| formula | space group | system | method | remark | result |
|---|---|---|---|---|---|
| surface reaction cyclo[CH₂CH₂CH₂CH₂CH₂CH](ads) → cyclo[CH₂CH₂CH₂CH₂CHCH](ads) + H(ads) on Rh(100) | - | - | optB88-vdW//rev-vdW-DF2 | not checked against measurements | ΔEr (each adsorbed species calculated separately) -0.31 eV |
| HfO₂ with the monoclinic P21/c structure and dual cation substitution by Sr (6.25%) and Ta (12.5%) | - | cell and ions relaxed to zero stress, single Hf₂₆Ta₄Sr₂O₆₄ SQS cell | DFT (LDA) | not checked against measurements | calculated electronic band gap (counting any defect levels) 3.5 eV |
| wurtzite-type Al₀.₆₇Sc₀.₃₃N(0001) capacitor with Ti-terminated TiN(111) electrodes at zero bias | - | 8 cation planes thick, ordered alloy with zigzag chains of the rarer cation, rock-salt TiN strained to fit the film, abrupt single-domain model, polarized from bottom to top, with one added H atom in the layer of cation plane 7 from the bottom, one per 55 Å², neutral cell, planes counted from the interface that the polarization points away from | r²SCAN+rVV10 | not checked against measurements; the electrode is strained by up to 5.6% | N(EF) in cation plane 1 0.050 per eV per cation; N(EF) in cation plane 2 0.0073 per eV per cation; N(EF) in cation plane 3 0.00074 per eV per cation; N(EF) in cation plane 4 0.00011 per eV per cation; N(EF) in cation plane 5 0.00011 per eV per cation; N(EF) in cation plane 6 0.00047 per eV per cation |
| hexagonal La2O3 | P-3m1 | vanadium (V, which isn't a vacancy) on La's site, net spin 0 μB at charge +2 and 1 μB at charge +1 | HISS + one-dimensional multiphonon theory with HSE06 coupling | the host also self-traps holes; such values missed their lab check badly, and real capture can be far faster | direct multiphonon-emission cross section for valence-band hole capture at room temperature, q = +1 5.2e-19 cm² |
| indium gallium oxide (amorphous, 3 In per 1 Ga) | - | O atom (bonded to 4 In; 3.31 Å from the defect) at interstitial H (charge -1; as a hydroxyl; nearest metals Ga at 2.3 Å, Ga at 2.4 Å, In at 2.8 Å, In at 3.0 Å and In at 3.1 Å) | LAK on r²SCAN geometries | such values missed their lab check; a learned potential made the glass; it may ionize in a larger cell; metals trap two of the electrons, and in HSE06 such forms are almost never as stable as charge +1 | C_Q (e²qQ/h) of ¹⁷O -2.04 MHz |
| adsorbate-free amorphous Al₂O₃ | - | etch step (*Cl)(*O)(*OH)2AlCl2 → the surface without it + AlCl3(g) (AlCl3 leaving; once the site has reacted with 3 HCl), at the Al that starts bonded to O at 1.87, O at 1.94, O at 1.99, Cl at 2.25, Cl at 2.35 and Cl at 2.43 Å, whose 1.94 Å bond breaks, whose 1.87 Å bond breaks, whose 1.99 Å bond breaks, 1.11 nm² cell | RPBE//r²SCAN+rVV10 | not checked against measurements; one patch of a glass that a learned potential made | reaction energy to separated products 0.99 eV; desorption energy E_des of the volatile product 1.05 eV |
| pyridine adsorbed on GaN(10-10), with one NH2 on each top Ga and one H on each top N | - | adsorbed as the whole molecule, 1.01 per square nanometre | HSE06-D3//r²SCAN+rVV10 | not checked against measurements | adsorbate binding energy Eb (more negative = stronger binding) -0.55 eV |
| bare (100) surface of MgO | - | ordered monolayer of the alcohol C18H38O (R-OH → RO* + H*, R = octadecyl, H* on a surface anion), 3.79 molecules per square nanometre, with 1 in the computational cell | optB88-vdW on rev-vdW-DF2 geometries | this kind of calculation missed its lab check; such changes were mostly too negative; protons moved, so the layer isn't quite the equation's product | surface-dipole contribution to the work function change on coating (vacuum-level step, no band bending) -0.49 eV |
| otherwise H-terminated Si(001)-(2×1) | - | reaction Si2Cl6(g) → Si2Cl5* + Cl* (dissociative adsorption) at neighbouring atoms of two dimers in one row (bare Si and bare Si), lateral cell area of 2.36 nm² | transition-state theory on rev-vdW-DF2//r²SCAN+rVV10 | r2SCAN+rVV10 missed its lab check on barriers | log10 of the rate in s⁻¹ per unoccupied site for gas-phase reactant at 1 Torr crossing the barrier at 400 °C 3.3; log10 of the rate in s⁻¹ per unoccupied site for gas-phase reactant at 1 Torr crossing the barrier at 600 °C 2.6; log10 of the rate in s⁻¹ per unoccupied site for gas-phase reactant at 1 Torr crossing the barrier at 800 °C 2.2; log10 of the rate in s⁻¹ per unoccupied site for gas-phase reactant at 1 Torr crossing the barrier at 1000 °C 2.0 |
| BP | F-43m | in tension along [100], other stresses relaxed | DFT (r2SCAN) | past the first instability in r2SCAN | dilatation at 30% applied strain in tension 29.0 %; dilatation at 32.5% applied strain in tension 31.6 %; dilatation at 35% applied strain in tension 33.8 %; dilatation at 37.5% applied strain in tension 36.3 %; dilatation at 40% applied strain in tension 37.5 % |
| halite-type ZnO with cobalt replacing 8.33% of the host cations | - | cell and ions relaxed to zero stress, single Zn₄₄Co₄O₄₈ SQS cell | DFT (LDA) | the same calculation in r2SCAN+rVV10 missed its lab check; a structure has almost no gap, so the k-mesh may be too coarse | relative energy (wurtzite phase = 0) 198.6 meV per formula unit |
| (0001)-oriented wurtzite-phase ZnO, surface-hydroxylated to 5.6 bridging OH groups/nm² | - | N atom (bonded to 3 Si, and to Zn of the surface) of intact adsorbed trisilylamine, adsorbed at an areal density of 0.92/nm² | r²SCAN+rVV10 | the slab has an unscreened polarization field; at best metastable, as a reacted form is lower; a bond of the surface opens | shortest N–Si bond length 1.78 Å; longest N-Si bond distance 1.80 Å; N–Zn bond length to the surface 2.14 Å; height along the surface normal, measured from the adsorbate-free slab's topmost heavy atom 0.8 Å |
| amorphous Ga₂O₃ | - | O atom (bonded to 2 Ga; to 3 Ga without the defect; 3.41 Å from the defect) at an O vacancy (charge 0; the missing O was bonded to 4 Ga; nearest metals Ga at 1.2 Å, Ga at 1.7 Å, Ga at 2.2 Å, Ga at 2.5 Å and Ga at 3.5 Å) | HSE06 on r²SCAN geometries | such values missed their lab check; a learned potential made the glass | C_Q (e²qQ/h) of ¹⁷O 5.46 MHz |
| initially clean Mo(110) with 4.8 Cl atoms added per nm² | - | recoil ejection of Mo from the surface, outward kick perpendicular to the surface on the Mo atom (10 Mo-Mo plus 2 Mo-Cl surface bonds, 1.82 Å below the top atom), 0.84 nm² supercell at 0 K, one trajectory after 9.989 eV recoil | r²SCAN molecular dynamics | - | spin moment inside the atomic spheres of the molybdenum at 13.31 fs 0.00 Bohr magnetons; spin moment inside the atomic spheres of the molybdenum at 25.01 fs 1.72 Bohr magnetons; spin moment inside the atomic spheres of the molybdenum at 42.11 fs 2.98 Bohr magnetons; spin moment inside the atomic spheres of the molybdenum at 62.17 fs 3.86 Bohr magnetons; spin moment inside the atomic spheres of the molybdenum at 85.78 fs 4.22 Bohr magnetons; spin moment inside the atomic spheres of the molybdenum at 112.5 fs 4.38 Bohr magnetons |
| the reaction Co(iPr-amd)2* → Co(CH3CH(CH2)NC(CH3)NCH(CH3)CH3)(iPr-amd)* + H* on Co/Si-terminated CoSi(100) precovered with 5.1 Cl per nm² | - | 1.56 nm² cell, iPr-amd: N,N'-diisopropylacetamidinate | optB88-vdW//rev-vdW-DF2 | the same calculation in rev-vdW-DF2 missed its lab check on clean surfaces' barriers; includes a transfer of charge that depends on the cell, and is probably overstated; the surface itself rearranges; the layer rearranges into a higher form than its reference, and a lower one may exist | activation energy (Ea) relative to the adsorbed reactant state 1.50 eV |
| monoclinic HfO2 | P21/c | C on O's site next to S on O's site, charge +1, spin 1/2, on the O site with 3 Hf at a mean 2.08 Å and the O site with 3 Hf at a mean 2.08 Å, about C1 symmetry, nucleus: Hf with 6 O at 2.04 to 2.23 Å and 1 C at 2.37 Å, 2.37 Å from the atom with the most spin | PBEsol on HSE06 geometries | - | ∫(ρ↑ − ρ↓) dV over the atom's Voronoi cell 0.041 electrons |
| cerium-doped cubic-phase SrTiO₃ (Pm-3m) (Ce on 3.7% of Ti sites, 6.2×10²⁰ Ce atoms per cm³) | - | without spin-orbit coupling, periodic arrangement of neutral dopant atoms, undoped bulk r2SCAN cell dimensions | TASK on r²SCAN geometries | not checked against measurements; forms that distort the whole host were lower | shift of the lowest VBM sublevel (doped − undoped) -0.072 eV; weight of the lowest split VBM level in the spectral function 10 %; shift of the second-lowest VBM sublevel (doped − undoped) -0.015 eV; Bloch spectral weight of the second level of the split VBM in order of increasing energy 89 % |
| AuAl2 | Fm-3m | dissolved La, rich limits set by the pure elements or spontaneous vacancies, ignoring other compounds | PBEsol on r²SCAN geometries | the same calculation in r2SCAN missed its lab check; this route is in doubt | activation energy for Al-vacancy-mediated diffusion at equilibrium under Au-rich conditions, referenced to the most stable site 0.70 eV; equilibrium activation energy Q for diffusion via Al vacancies in the Al-rich limit, measured from its lowest-energy site 1.38 eV |
| reaction AlH₃F* + RuF₄* → RuHF₄* + AlH₂F* on the Al/Ru-terminated RuAl(110) surface | - | - | optB88-vdW//rev-vdW-DF2 | the same calculation in rev-vdW-DF2 missed its lab check; the path may rise further; only an estimate, as no saddle converged; further bonds break past the saddle | ΔE‡ from the separately adsorbed reactants 0.47 eV |
| free h-BN monolayer in vacuum | - | one impact of a neutral 25 eV F atom, incident along the normal, aimed at a point 0.1 Å from the highest B atom, on a line that passes 0.10 Å from B at the top and 1.38 Å from N at the top, slab at 0 K, at the moment of the greatest force on the projectile | r²SCAN+rVV10 on r²SCAN geometries | not checked against measurements; one trajectory, not a mean | potential energy U, with U = 0 for the slab at rest and the projectile infinitely far away 13.99 eV |
| rutile GeO₂ | P4₂/mnm | H–N defect pair (Hᵢ–N_O), charge 0, Cs symmetry, local vibrational mode: the 2nd highest of 3, a bend or wag of H across its bond to N | DFT (r2SCAN) | - | harm. freq. 1352 cm-1; harmonic frequency with the defect's H replaced by D 991 cm-1; harmonic LVM frequency (defect nitrogen as ¹⁵N instead of ¹⁴N) 1350 cm-1 |
| RuSi | Pm3̄m | Br at a vacancy trap on the Si sublattice | RPBE on rescaled r²SCAN geometries | not checked against measurements; the small cell strains the interstitial, raising its energy | log10 of the vacancy-to-host-atom ratio at which half of the bromine is trapped at 100 °C -74.8; log10 of the vacancy-to-host-atom ratio at which half of the bromine is trapped at 400 °C -41.0; log10 of the vacancy-to-host-atom ratio at which half of the bromine is trapped at 800 °C -25.3 |
| a-Y₂Si₂O₇ | - | reaction Si-O + HF → Si-F + H-O of one molecule with one Si-O bond, at a typical Si–O–Si linkage of 134°, breaking bond 1.64 Å, target Si bonded to 4 O, leaving O to 2 Si | transition-state theory on r²SCAN+rVV10 | not checked against measurements; a learned potential made the glass; other bonds change too; includes the molecule's move from another atom, where it may react more easily; rough, as the saddle's unstable mode wasn't resolved; leaves out any barrier to the bond's final parting; no tunnelling or back reaction | log10 prefactor (s⁻¹, incl. ZPE term, 25 °C) 12.9; log10 prefactor (s⁻¹, incl. ZPE term, 400 °C) 13.0; log10 prefactor (s⁻¹, incl. ZPE term, 900 °C) 13.1 |
| F⁻-mediated scission, with NH₄⁺ present, of the Ge-Ge σ bond in Ge(OH)₃-GeH₃ in water (cluster model of germanium) | - | microsolvated by 3 additional H2O, c(preassociated etchant) = 1 mol/L, associative path | LC-ωPBE-D3(BJ)/SMD//B3LYP-D4 | this method missed its lab check; ωB97M-V's barriers for Ge and SiGe are far above those from measured etch rates | ΔG‡ at 25 °C (maximum rise in G from the reactants or any prior minimum) 147.2 kJ mol⁻¹; log10 of the Eyring rate constant per bond (s⁻¹) at 25 °C and 1 M preassociated etchant -13.0 |